ScSbO4 (Cmmm), on the lattice of ScBiO4
functional: mBJ
computed Eg: 2.48 eV

BiInCu (P63mc, no. 186), in the AuInBi lattice
functional: HSE06
lowest ω_opt(Γ) (< 0 if imaginary): 13.72 1/cm

SnSiGe2 (Fmm2, no. 42), +4.5% (010) biaxial strain
functional: r²SCAN
d_max from Si to its first coordination shell: 2.642 Å
εzz (z normal to the (010) plane): -3.900 %

VTaNbIr (F-43m)
functional: PBEsol
electronic density of states near the Fermi level (within about 0.2 eV): 0.595 states/eV per atom
shear modulus (VRH average): 113.0 GPa
E_VRH: 294.4 GPa
elastic stiffness constant C11: 439.8 GPa
elastic stiffness constant C12: 152.4 GPa
elastic stiffness constant C44: 96.21 GPa